First-principles data

We ran r2SCAN meta-GGA on Ta2Nb4CN2 in C2 and found that its average bond length from Ta to its 3 closest atoms is 2.161 Å and its average bond length from Nb to its 3 closest atoms is 2.174 Å. When TaW5Nb2C6 in Pm is calculated with DFT (PBEsol), the average bond length from Ta to its 3 closest atoms is 2.169 Å and the average bond length from W to its 3 closest atoms is 2.137 Å. When NbTaN in P1 is calculated with DFT (PBEsol), the average bond length from Ta to its 3 closest atoms is 2.141 Å.